DFT results

When O vacancy with added H near the amorphous Al₂O₃/amorphous SiO₂ interface (1.2 Å into the a-Al₂O₃ from interface 1) is calculated with hybrid DFT (HSE06) (remark: one site in one model; shallow levels aren't counted; the passivant doesn't stay bonded at the defect; includes a wider rearrangement of the stack), the stable charge state at the VBM of amorphous Al₂O₃ is 3 e and the thermodynamically stable charge state for E_F at the a-Al₂O₃ CBM is -1 e.